Simulation summary

With LDA, we obtain for P substituting for Se (site 3 of 4) in In8Te3Se4S [P3m1] (1 in 12) (remark: doubtful: the moment doesn't fit the electron count, so bands are partly filled on this k-mesh) a total magnetic moment per cell of 0.546 μB and a maximum atom-resolved spin moment of 0.136 μB. Calculations on Mg substituting for Na in NaAgF6 [R-3] (1 in 4) with MS2 yield a total magnetic moment per cell of 1 μB and a maximum atom-resolved spin moment of 0.143 μB. Calculations on a neutral vacant selenium site (VSe) in trigonal Pb2SnSe2Te [P-3m1, #164] (cell size N_atoms = 24) with r2SCAN yield an average displacement of first-nearest-neighbor atoms away from the defect site of -0.104 Å and a maximum atomic displacement in the host lattice of 0.356 Å. Calculations on a neutral vacant gallium site (VGa) (site 1 of 3) in trigonal In3Ga3Se5Te [P3m1, #156] (48-atom host supercell, chemical potentials taken from the elemental phases) with PET-OMAD-S+D3(BJ) (machine-learned potential) yield a formation energy E_f of 1.6 eV.